First-principles data

FeRhSi2 (P4/mmm) | mBEEF | volume 12 Å^3/atom
ordered Rb₀.₅Na₀.₅Mg₀.₂₅Zn₀.₇₅As (Fmm2) | DSH | calculated band gap 1.1 eV